{"formula": "O adlayer on a monolayer Ru film atop Ir on Re(0001) under an imposed strain of +8%", "xc": "r2SCAN (our DFT code, four layers)", "O adsorption energy at 1/4 ML [eV]": -3.83, "upright O vibration at 1/4 ML [cm⁻¹]": 365}
{"formula": "O adlayer on a monolayer Ni film atop Zn on Cu(111) under an imposed strain of -2%", "xc": "BEEF-vdW (VASP, free layers: 2, k points: 12, layers: 4)", "O adsorption energy at 1/4 ML [eV]": -2.07, "O adsorption energy from 1/4 to 1/2 ML [eV]": -1.27, "O adsorption energy from 1/2 to 1 ML [eV]": 0.307, "change in work function at 1/4 ML [eV]": 0.55, "upright O vibration at 1/4 ML [cm⁻¹]": 473}
{"formula": "oxygen on a monolayer of Re on Pt on Re(0001) at -3.8% strain", "xc": "r2SCAN (our DFT code)", "O adsorption energy at 1/4 ML [eV]": -3.43, "O adsorption energy from 1/4 to 1/2 ML [eV]": -3.40, "O adsorption energy from 1/2 to 1 ML [eV]": -3.02, "upright O vibration at 1/4 ML [cm⁻¹]": 574}
{"formula": "oxygen on a monolayer of Re on Pd(111) at -4% strain", "xc": "r2SCAN (VASP, four layers)", "O adsorption energy at 1/4 ML [eV]": -3.31, "O adsorption energy from 1/4 to 1/2 ML [eV]": -3.19, "O adsorption energy from 1/2 to 1 ML [eV]": -2.87, "change in work function at 1/4 ML [eV]": -0.05, "upright O vibration at 1/4 ML [cm⁻¹]": 570}
{"formula": "O on Ru(0001) under +6% strain", "xc": "PET-MAD (a learned potential)", "O adsorption energy at 1/4 ML [eV]": -4.07, "O adsorption energy from 1/4 to 1/2 ML [eV]": -3.55, "O adsorption energy from 1/2 to 1 ML [eV]": -2.92, "upright O vibration at 1/4 ML [cm⁻¹]": 458}
{"formula": "O* on the Ir(111)-supported V monolayer", "xc": "r2SCAN (VASP)", "O adsorption energy at 1/4 ML [eV]": -6.10, "O adsorption energy from 1/4 to 1/2 ML [eV]": -5.29, "O adsorption energy from 1/2 to 1 ML [eV]": -4.06, "upright O vibration at 1/4 ML [cm⁻¹]": 541}
{"formula": "O on Re(0001) under -1.3% strain", "xc": "r2SCAN (VASP, free layers: 2, k points: 12, layers: 4)", "O adsorption energy at 1/4 ML [eV]": -3.63, "O adsorption energy from 1/4 to 1/2 ML [eV]": -3.49, "change in work function at 1/4 ML [eV]": 0.08, "upright O vibration at 1/4 ML [cm⁻¹]": 576}
{"formula": "oxygen on the (110) face of niobium", "xc": "BEEF-vdW (Quantum ESPRESSO)", "O adsorption energy at 1/4 ML [eV]": -4.78, "O adsorption energy from 1/4 to 1/2 ML [eV]": -4.53, "O adsorption energy from 1/2 to 1 ML [eV]": -3.74, "change in work function at 1/4 ML [eV]": -0.02}
{"formula": "oxygen on a monolayer of Ti on Ir(111) at +0.8% strain", "xc": "PET-MAD (a learned potential)", "O adsorption energy at 1/4 ML [eV]": -6.56, "O adsorption energy from 1/4 to 1/2 ML [eV]": -6.52, "O adsorption energy from 1/2 to 1 ML [eV]": -5.77, "upright O vibration at 1/4 ML [cm⁻¹]": 517}
{"formula": "oxygen on the (110) face of tungsten", "xc": "the mean of r2SCAN and BEEF-vdW", "O adsorption energy at 1/4 ML [eV]": -4.15, "O adsorption energy from 1/4 to 1/2 ML [eV]": -4.08, "O adsorption energy from 1/2 to 1 ML [eV]": -3.57, "change in work function at 1/4 ML [eV]": -0.03, "upright O vibration at 1/4 ML [cm⁻¹]": 506, "energy of swapping the top two layers under oxygen [eV/atom]": 0.00}
{"formula": "O on Ni(111) under +8% strain", "xc": "r2SCAN (VASP, free layers: 2, k points: 12, layers: 4)", "O adsorption energy at 1/4 ML [eV]": -2.93, "O adsorption energy from 1/4 to 1/2 ML [eV]": -2.25, "O adsorption energy from 1/2 to 1 ML [eV]": -1.01, "change in work function at 1/4 ML [eV]": 0.82}
{"formula": "chemisorbed O on 1 ML Ru/Au(111)", "xc": "BEEF-vdW (Quantum ESPRESSO)", "O adsorption energy at 1/4 ML [eV]": -4.01, "O adsorption energy from 1/4 to 1/2 ML [eV]": -3.24, "O adsorption energy from 1/2 to 1 ML [eV]": -2.38, "change in work function at 1/4 ML [eV]": -0.03, "upright O vibration at 1/4 ML [cm⁻¹]": 359}